At the r2SCAN on r2SCAN+rVV10 geometries level, a surface Mo atom (bonded to H and 10 Mo, and to C and Mo of the adsorbate; 0.1 Å above the adsorbate-free surface's top heavy atom; one of 2 alike) beside reacted Mo(C6H6)2 (split into C12H11Mo (on Mo) and H (on Mo)) on bare Mo(110) (coverage 0.89 per nm²) (remark: other products may be lower) shows a Bader charge of Mo (ground state) of 0.21 e and a Bader charge of Mo (with the core hole, counting its charge) of -0.25 e.